DFT results

V_O + 2 F near the amorphous SiO₂/amorphous InGaZnO₄ interface, model 2, 6.6 Å into the a-InGaZnO₄ from interface 1; HSE06 (remark: one site in one model; shallow levels aren't counted); most stable charge state over the full EF range of the a-InGaZnO₄ bandgap 0.00 e